compound  symmetry  system  functional  remark  result
Al7Ca3Mg2  C2/m  point defect Hg(Al) (6-fold site), 1 out of 21  HSE06  -  energy of substitution -0.08 eV
HfMg3Pd4  P4/mmm  -  r2SCAN  -  calculated VBM–CBM gap 0.00 eV
Al10GdLuNi4  C2/m  -  SevenNet-l3i5 (machine-learned potential)  -  polycrystalline transverse sound velocity 2.564 km s⁻¹; θD from elastic constants 338.4 K
N3ScY2  Cmc2_1  point defect Cd(Sc), 16.7% Cd doping  r2SCAN  -  cell parameter a 11.85 Å; unit cell dimension b 6.754 Å; c-axis lattice parameter 4.807 Å; average bond length at the dopant site (4 nearest neighbors) 2.375 Å; change in average atomic volume 0.662 %
C8Hf7Ti  C2/m  point defect Nb(Hf) (site 4 of 4), 1 out of 14  MS-B86bl  -  density of states N(E) averaged over approximately EF ± 0.4 eV 0.150 states/eV per atom
LuPb2  I4/mmm  -  HSE06  doubtful: it includes the strain energy of another functional's geometry  ΔHf -0.20 eV/atom
NbWS2Te2  -  Se substituting for S (next to 2 Nb and 1 W) in a sheet, 1 in 12  BEEF-vdW  doubtful: the cells may differ in a second way, such as a distortion that only some of them made, so their differences needn't come from the stated change  density of states N(E) averaged over approximately EF ± 0.4 eV 0.528 states/eV per atom
AuCu3  Pmmm  -  PBEsol  -  density of states N(E) averaged over approximately EF ± 0.4 eV 0.296 states/eV per atom